Task: estimate the BEEF-vdW result for Na4Zn2TiSnS2Se6 (Cm) (remark: doubtful).
Answer: hole mass (harmonic mean over directions) 1.085 m_e

Task: estimate the hybrid DFT (HSE06) result for the (0001) surface of Mg4In3 (P63/m) (13.2 Å film).
Answer: work function 3.69 eV